First-principles data

Task: estimate the MS-B86bl result for MoSn2 [I4/mcm, #140].
Answer: DOS near EF (about ±0.4 eV) 0.476 states/eV per atom

Task: estimate the hybrid DFT (HSE06) result for the (100) facet of Pb3SeTe2 [P4/nmm, #129] (11.3 Å thick film).
Answer: theoretical bandgap energy 1.00 eV

Task: estimate the DFT (LDA) result for Ba2Sr2Ge2AsSe7 [P1, #1] (distant pair) (remark: doubtful: it includes the strain energy of another functional's geometry).
Answer: pair binding energy (negative = bound) -0.813 eV

Task: estimate the BLYP result for Mo6CoRh [Pm-3, #200] (remark: doubtful: it includes the strain energy of another functional's geometry).
Answer: alloy formation enthalpy from the Pm-3n parent compounds Mo3Rh and Mo3Co 4.279 meV per atom

Q: What does DFT (PBEsol) give for Au4ZnGe [Fddd, #70]?
A: The θD from elastic constants is 134.7 K.

Q: What does WC give for Pd(Ni) in ZrNi4Cu [F-43m, #216] (site fraction 1/16)?
A: The DOS near EF (about ±0.4 eV) is 0.717 states/eV per atom.

Task: estimate the MACE-MPA-0+D3(BJ) (machine-learned potential) result for Sn(Ga) in In2Ga2P3As [Fmm2, #42] (site fraction 1/8).
Answer: ΔE_sub 0.90 eV

Q: What does hybrid DFT (HSE06) give for the (010) facet of Ba2SiO2S2 [P2_1/m, #11] (15.1 Å thick film)?
A: The ionization potential is 6.07 eV.

Q: What does DFT (LDA) give for Co substituting for Zn in ilmenite-type ZnGeO3 [R-3] (1 in 8)?
A: The net spin magnetisation per cell is 3 μB and the maximum local spin moment is 2.517 μB.

Q: What does PET-OMAD-S (machine-learned potential) give for Si5Ge3Sn2 [Cm, #8]?
A: The bulk elastic modulus is 67 GPa.

Task: estimate the DFT (r2SCAN) result for the (101) facet of Ta2WSi2 [P4/mbm, #127] (12.4 Å thick film).
Answer: WF 4.07 eV

Task: estimate the SCAN result for Bi(As) in silver thioarsenate (Ag3AsS4) [Pmn2_1, #31] (site fraction 1/4).
Answer: theoretical largest gap near EF 0.897 eV and theoretical gap between the highest occupied and lowest unoccupied levels 0.164 eV

Task: estimate the DFT (r2SCAN) result for the (110) surface of VNi2Al [P4/mmm] (7.5 Å film) (remark: doubtful: the cells may be in different spin or electronic states, so their differences needn't come from the stated change).
Answer: WF 4.67 eV

Task: estimate the PET-OMat-S (machine-learned potential) result for LaNiCuSi2 [P4/nmm, #129] (remark: without LO-TO splitting).
Answer: ω_max(Γ) 315 cm-1

Q: What does DFT (PBEsol) give for the (110) surface of NiAu4Cu5 [P4/mmm] (8.2 Å film) (remark: doubtful)?
A: The DOS near EF (about ±0.2 eV) is 0.432 states/eV per atom.

Task: estimate the DFT (PBEsol) result for Ba2RuZnN [P4/mmm, #123].
Answer: DOS near EF (about ±0.4 eV) 0.521 states/eV per atom